| Crystal | Space group | Method | Result |
|---|---|---|---|
| orthorhombic CaAuAsO4 | Cmcm | r2SCAN, averaged at 300 K | average hole effective mass 1.25 m0 |
| rhombohedral copper chromium disulfide | R3m | r2SCAN+rVV10, averaged at 300 K | average hole effective mass 1.13 m0 |
| Ra3SnSeS3 | R3m | r2SCAN+rVV10, averaged at 300 K | average hole effective mass 0.59 m0 |
| cubic PtGeTe | P2_13 | r2SCAN+D4, averaged at 300 K | average hole effective mass 0.22 m0 |
| orthorhombic Rb2AuSb | Cmcm | r2SCAN+rVV10, averaged at 300 K | average hole effective mass 2.15 m0 |
| tetragonal AlAsS4 | I-4 | r2SCAN, averaged at 300 K | average hole effective mass 1.69 m0 |
| cubic indium monochloride | Fm-3m | r2SCAN, averaged at 300 K | average hole effective mass 0.36 m0 |
| alpha-trimagnesium dibismuthide | P-3m1 | r2SCAN+rVV10, averaged at 300 K | average hole effective mass 0.20 m0 |
| monoclinic Sn2SiS4 | P2/c | r2SCAN+rVV10, averaged at 300 K | average hole effective mass 0.28 m0 |
| tetragonal Zr2RhIrBi2 | P-4m2 | r2SCAN+rVV10, averaged at 300 K | average hole effective mass 0.56 m0 |
| cubic Tl2TeCl6 | Fm-3m | r2SCAN+rVV10, averaged at 300 K | average hole effective mass 2.85 m0 |
| tetragonal GaSn2Br4Cl | I4/mcm | r2SCAN, averaged at 300 K | average hole effective mass 1.97 m0 |
| tetragonal Ag3GaTe2I2 | P-4m2 | r2SCAN+rVV10, averaged at 300 K | average hole effective mass 0.84 m0 |
| orthorhombic CsYHgSe3 | Cmcm | r2SCAN+rVV10, averaged at 300 K | average hole effective mass 0.69 m0 |
| chalcopyrite AgInS2 | I-42d | a calculation of effective masses (r2SCAN on HSE06's structure, without spin-orbit coupling) | average hole effective mass 0.861 m0; electron DOS mass 0.143 m0; smallest principal value of the conduction-band effective mass tensor 0.143 m0; m*_e along the heaviest axis 0.157 m0; energy separation to the next conduction band at the CBM 2.33 eV; hole DOS mass 0.952 m0 |
| Rb2MnVBr6 | P21/c | r2SCAN+U+rVV10, averaged at 300 K | average hole effective mass 4.80 m0 |
| orthorhombic Zr2N2IBr | Pmm2 | r2SCAN+D4, averaged at 300 K | average hole effective mass 0.58 m0 |
| Cu3AsS4 | Pmn21 | r2SCAN+rVV10, averaged at 300 K | average hole effective mass 0.93 m0 |
| monoclinic Li2BiO2(OH) | P2_1/m | r2SCAN+D4, averaged at 300 K | average hole effective mass 0.69 m0 |
| KMn2SbSe | C2/m | r2SCAN+rVV10, averaged at 300 K | average hole effective mass 0.70 m0 |
| tetragonal CsCd4As2I3 | P4_2/mmc | r2SCAN+rVV10, averaged at 300 K | average hole effective mass 0.65 m0 |
| TlOBr | R-3m | r2SCAN+rVV10, averaged at 300 K | average hole effective mass 3.225 m0 |
| orthorhombic strontium tin oxide | Imma | r2SCAN, averaged at 300 K | average hole effective mass 1.80 m0 |
| double perovskite NiMnIn2O6 | - | r2SCAN+U, averaged at 300 K | average hole effective mass 1.62 m0 |
| CdZnSi2As4 | P2221 | a calculation of effective masses (r2SCAN on HSE06's structure, without spin-orbit coupling) | average hole effective mass 0.34 m0; electron DOS mass 0.09 m0; smallest principal value of the conduction-band effective mass tensor 0.09 m0; m*_e along the heaviest axis 0.10 m0; energy separation to the next conduction band at the CBM 0.17 eV; hole DOS mass 0.35 m0 |
| CaCN2 | R-3m | a calculation of effective masses (r2SCAN on HSE06's structure, without spin-orbit coupling) | average hole effective mass 1.07 m0; electron DOS mass 0.63 m0; smallest principal value of the conduction-band effective mass tensor 0.52 m0; m*_e along the heaviest axis 0.98 m0; energy separation to the next conduction band at the CBM 2.67 eV; hole DOS mass 1.97 m0 |
| SiTeSe | I212121 | r2SCAN+rVV10, averaged at 300 K | average hole effective mass 1.00 m0 |
| Tl3BS3 | P21/m | r2SCAN+rVV10, averaged at 300 K | average hole effective mass 0.59 m0 |
| orthorhombic aluminum oxide iodide | Pmmn | r2SCAN, averaged at 300 K | average hole effective mass 0.63 m0 |
| rock-salt baria | - | r2SCAN, averaged at 300 K | average hole effective mass 1.05 m0 |
| monoclinic NbS2Br2 | C2/m | r2SCAN+D4, averaged at 300 K | average hole effective mass 3.14 m0 |
| hexagonal WMo2Te6 | P-6m2 | a calculation of effective masses (r2SCAN on HSE06+D3's structure, without spin-orbit coupling) | average hole effective mass 0.77 m0; electron DOS mass 1.77 m0; smallest principal value of the conduction-band effective mass tensor 0.52 m0; m*_e along the heaviest axis 0.64 m0; energy separation to the next conduction band at the CBM 0.40 eV; hole DOS mass 1.50 m0 |